Calculated properties

Within PBEsol, the band of the Si-O stretch of OH bonded to Si (one mode per cell) at the reacting site after the step O-SiMe3* + InMe3 → O-InMe2* + SiMe4 (earlier: SiMe3(NMe2) binds at O-H and loses NMe2 as HNMe2) on (101)-oriented alpha-cristobalite SiO2 with 4.9 Q3 Si-OH surface sites per nm² (1.6 nm² cell) (remark: not checked against measurements; another conformer than in r2SCAN+rVV10; the product may have lower forms; rough, from few k-points) is found to have an integrated IR absorption intensity per cell, summed over both in-plane polarisations of 280 km/mol.